First-principles data

According to r²SCAN+rVV10, the etch step CH3F(g) → CH3 (on 1 As) + F (on 1 Ga) (CH3F breaking its C-F bond) on bare GaAs(110) (1.35 nm² cell) (remark: charges from the smooth valence density) has a sum of the Bader charges of the atoms from the gas phase at the TS of -0.24 e and a net Bader charge on the atoms originating from the gas, with the products adsorbed of -0.87 e.
At the r²SCAN+rVV10 level, the reaction ZnEt2 → ZnEt* + Et* (dissociative adsorption) on bare GaN(10-10) (0.99 nm² cell) (remark: charges from the smooth valence density) shows a net Bader charge on the gas-derived atoms with the products adsorbed of 0.15 e.
According to r²SCAN+rVV10, the reaction Si2H6(g) → SiH3* + SiH3* (dissociative adsorption; SiH3 goes to the In atom and SiH3 to the P atom) at two top atoms that face each other across a trough (bare In and bare P) on clean (110) surface of InP (1.47 nm² cell) (remark: charges from the smooth valence density) has a summed Bader charge of the atoms from the gas phase at the TS of 0.03 e and a net Bader charge on the gas-derived atoms with the products adsorbed of 0.41 e.
According to r²SCAN+rVV10, the etch step *GaF + HF(g) → *GaF-F + H (on 1 O), where F is shared with In (HF splitting its H-F bond; once the site has reacted with 1 HF) on pristine amorphous InGaZnO4 (at a site with one Ga that starts bonded to O at 1.87, O at 1.89, O at 1.90, O at 1.94 and F at 2.20 Å, 1.16 nm² cell) (remark: one patch of a glass that a learned potential made; the product is barely a minimum; the reference surface relaxed to a lower form; charges from the smooth valence density) has a net Bader charge on the atoms originating from the gas, with the products adsorbed of -0.09 e.
At the r²SCAN+rVV10 level, the etch step *GeF3 + HF(g) → *GeF3-F + H (on 1 O) (HF splitting its H-F bond; once the site has reacted with 3 HF) on bare rutile GeO2(110) (1.07 nm² cell) (remark: sensitive to the slab's thickness; charges from the smooth valence density) shows a net Bader charge on the atoms originating from the gas, with the products adsorbed of -0.05 e.
According to r²SCAN+rVV10, the etch step *YF3 + HF(g) → *YF3-F + H (on 1 O), where F is shared with Y (HF splitting its H-F bond) on Y2O3(111) (bixbyite), fluorinated with 9.3 F atoms per nm² (1.94 nm² cell) (remark: the surface has many forms, and lower ones may exist; charges from the smooth valence density) has a sum of the Bader charges of the atoms from the gas phase at the TS of -0.06 e and a net Bader charge on the atoms originating from the gas, with the products adsorbed of -0.15 e.
According to r²SCAN+rVV10, the etch step ClF3(g) → ClF2 (on 2 N) + F (on 1 Si), with the surface's N-Si and N-Si parted (ClF3 breaking its Cl-F bond) on bare β-Si3N4(10-10) (1.32 nm² cell) (remark: charges from the smooth valence density) has a net Bader charge on the atoms originating from the gas, with the products adsorbed of -0.90 e.